Task: estimate the r²SCAN+rVV10 result for tsumoite (bismuth monotelluride).
Answer: colour parameter L* 87, a* coordinate in CIELAB color space -1, colour coordinate b* -4 and chroma in the CIE L*a*b* colour space 4

Task: estimate the r2SCAN meta-GGA result for MgPdAu6 in P-6m2.
Answer: colour parameter L* 83, a* coordinate in CIELAB color space 1, colour coordinate b* 7 and chroma in the CIE L*a*b* colour space 7

Task: estimate the r2SCAN meta-GGA result for Al$_4$Au$_3$Ba$_2$Si in P$\bar{4}$m2, tetragonal.
Answer: colour parameter L* 80, a* coordinate in CIELAB color space -1, colour coordinate b* 5 and chroma in the CIE L*a*b* colour space 5

Q: What does r2SCAN meta-GGA give for Cr3GaC2 in P63/mmc?
A: The colour parameter L* is 74, the a* coordinate in CIELAB color space is -2, the colour coordinate b* is 2 and the chroma in the CIE L*a*b* colour space is 3.

Task: estimate the r2SCAN meta-GGA result for AlZn$_6$Ca$_{12}$ in Im$\bar{3}$, cubic.
Answer: colour parameter L* 86, a* coordinate in CIELAB color space 0.00, colour coordinate b* 8 and chroma in the CIE L*a*b* colour space 8

Q: What does r2SCAN meta-GGA give for Rh$_7$Zr$_4$Si$_6$ in Im$\bar{3}$m, cubic?
A: The colour parameter L* is 76, the a* coordinate in CIELAB color space is 1, the colour coordinate b* is -2 and the chroma in the CIE L*a*b* colour space is 2.

Task: estimate the r2SCAN meta-GGA result for Pd$_3$HfSc$_2$Ge$_3$ in Amm2, orthorhombic.
Answer: colour parameter L* 73, a* coordinate in CIELAB color space 3, colour coordinate b* 2 and chroma in the CIE L*a*b* colour space 3

Q: What does r2SCAN meta-GGA give for Rh$_3$RuTi$_4$ in P4/mmm, tetragonal?
A: The colour parameter L* is 74, the a* coordinate in CIELAB color space is 1, the colour coordinate b* is -4 and the chroma in the CIE L*a*b* colour space is 4.

Q: What does r2SCAN meta-GGA give for Y3CuAl2 in P4/mmm?
A: The colour parameter L* is 80, the a* coordinate in CIELAB color space is -4, the colour coordinate b* is 0.00 and the chroma in the CIE L*a*b* colour space is 4.

Task: estimate the r2SCAN meta-GGA result for Sc$_2$SrS$_3$ in P$\bar{3}$m1, trigonal.
Answer: colour parameter L* 69, a* coordinate in CIELAB color space 15, colour coordinate b* 61 and chroma in the CIE L*a*b* colour space 63

Q: What does r2SCAN meta-GGA give for AuZr$_2$ in I4/mmm, tetragonal?
A: The colour parameter L* is 80, the a* coordinate in CIELAB color space is 4, the colour coordinate b* is -3 and the chroma in the CIE L*a*b* colour space is 5.

Q: What does r2SCAN meta-GGA give for GaIr$_2$Sr$_2$Si in P4mm, tetragonal?
A: The colour parameter L* is 72, the a* coordinate in CIELAB color space is 3, the colour coordinate b* is 8 and the chroma in the CIE L*a*b* colour space is 9.

Q: What does r2SCAN meta-GGA give for Zn$_2$AgRh in P4/mmm, tetragonal?
A: The colour parameter L* is 75, the a* coordinate in CIELAB color space is -1, the colour coordinate b* is 0.00 and the chroma in the CIE L*a*b* colour space is 1.

Task: estimate the r2SCAN meta-GGA result for Ga$_3$Ru$_2$CoSc$_3$ in P$\bar{6}$2m, hexagonal.
Answer: colour parameter L* 78, a* coordinate in CIELAB color space -1, colour coordinate b* 1 and chroma in the CIE L*a*b* colour space 2

Q: What does r2SCAN meta-GGA give for Pd$_5$Sb$_2$ in C2/m, monoclinic?
A: The colour parameter L* is 78, the a* coordinate in CIELAB color space is 0.00, the colour coordinate b* is 5 and the chroma in the CIE L*a*b* colour space is 5.

Task: estimate the r2SCAN meta-GGA result for Al$_3$Pd$_4$Ti in R$\bar{3}$m, rhombohedral.
Answer: colour parameter L* 79, a* coordinate in CIELAB color space 3, colour coordinate b* 11 and chroma in the CIE L*a*b* colour space 11

Task: estimate the r2SCAN meta-GGA result for Al$_3$Zn$_3$Ag in P6$_3$/m, hexagonal.
Answer: colour parameter L* 95, a* coordinate in CIELAB color space 0.00, colour coordinate b* 0.00 and chroma in the CIE L*a*b* colour space 0.00

Q: What does r2SCAN meta-GGA give for Y4Rh2CuGa in P4/mmm?
A: The colour parameter L* is 67, the a* coordinate in CIELAB color space is 5, the colour coordinate b* is 0.00 and the chroma in the CIE L*a*b* colour space is 5.

Q: What does r2SCAN meta-GGA give for Zn$_5$Sc$_4$Y in P4/mmm, tetragonal?
A: The colour parameter L* is 75, the a* coordinate in CIELAB color space is 1, the colour coordinate b* is 2 and the chroma in the CIE L*a*b* colour space is 2.

Task: estimate the r2SCAN meta-GGA result for NiBaSi in P2$_1$3, cubic.
Answer: colour parameter L* 79, a* coordinate in CIELAB color space -2, colour coordinate b* 5 and chroma in the CIE L*a*b* colour space 5

Q: What does r2SCAN meta-GGA give for In$_7$AgMg$_4$ in C2/m, monoclinic?
A: The colour parameter L* is 95, the a* coordinate in CIELAB color space is -1, the colour coordinate b* is -1 and the chroma in the CIE L*a*b* colour space is 1.

Task: estimate the r2SCAN meta-GGA result for Sr3Ag2Ga7 in R-3m.
Answer: colour parameter L* 85, a* coordinate in CIELAB color space 0.00, colour coordinate b* 4 and chroma in the CIE L*a*b* colour space 4

Task: estimate the r2SCAN meta-GGA result for InAuMg$_3$ in C2/m, monoclinic.
Answer: colour parameter L* 88, a* coordinate in CIELAB color space -2, colour coordinate b* -2 and chroma in the CIE L*a*b* colour space 3

Q: What does r²SCAN+rVV10 give for La$_6$As$_5$Te in C2/m, monoclinic?
A: The colour parameter L* is 64, the a* coordinate in CIELAB color space is 3, the colour coordinate b* is 0.00 and the chroma in the CIE L*a*b* colour space is 3.